First-principles data

gaseous SnCl2(PMe3), name: dichloro(trimethylphosphine)tin by G0W0@ωB97X-D3(BJ)//ωB97X-D3(BJ) → binding energy of occupied level 1 (counted from the highest, with levels of like energy grouped) 8.5 eV
gaseous Zn(SiMe3), name: (trimethylsilyl)zinc by G0W0@ωB97X-D3(BJ)//ωB97X-D3(BJ) (remark: not checked against measurements) → binding energy of occupied level 1 (counted from the highest, with levels of like energy grouped) 6.4 eV, binding energy of occupied level 2 (counted from the highest, with levels of like energy grouped) 9.2 eV, binding energy of occupied level 3 (counted from the highest, with levels of like energy grouped) 10.0 eV, binding energy of occupied level 4 (counted from the highest, with levels of like energy grouped) 10.9 eV, binding energy of occupied level 5 (counted from the highest, with levels of like energy grouped) 13.7 eV, binding energy of occupied level 6 (counted from the highest, with levels of like energy grouped) 14.4 eV
gaseous Mg(EtCp)F, name: (ethylcyclopentadienyl)fluoromagnesium by G0W0@ωB97X-D3(BJ)//ωB97X-D3(BJ) → binding energy of occupied level 1 (counted from the highest, with levels of like energy grouped) 8.9 eV